DFT results

Calculations on MoCu2Ni in P4/mmm (lattice fixed to that of MoRu2Ni) with DFT-LDA yield a magnetic moment of 0.54 Bohr magnetons per atom.
Calculations on AlCrO2Cl2 in Pmm2 with HSE06+D3 yield a magnetic moment of 0.50 Bohr magnetons per atom.
With SCAN, we obtain for Rh3CuNi4 in P4/mmm a magnetic moment of 0.74 Bohr magnetons per atom.
Calculations on K2AuCoO4 in Pm with DFT-LDA yield a magnetic moment of 0.00 Bohr magnetons per atom.
Calculations on CoBi2O6 in P-31m with EV93 yield a magnetic moment of 0.34 Bohr magnetons per atom.
Calculations on CsCl-type CoSi (-0.5% [001] uniaxial strain) with DFT-LDA yield a magnetic moment of 0.24 Bohr magnetons per atom.
With vdW-DF2, we obtain for Sr2Mn2OTe2F2 in I4/mmm (on the lattice of Sr2Mn2OSe2F2) a magnetic moment of 0.00 Bohr magnetons per atom.
Calculations on Fe3PtB2 in Fmm2 (lattice fixed to that of Fe3NiB2) with HSE06 hybrid DFT yield a magnetic moment of 1.33 Bohr magnetons per atom.